hexagonal ordered Cs0.5K0.5Cu2Si (space group P63/mmc, #194), (0001) slab by r2SCAN+rVV10 → WF 1.59 eV
tetragonal Ir2LuGe2 (space group I4/mmm, #139), (103) slab by r2SCAN+rVV10 → WF 4.57 eV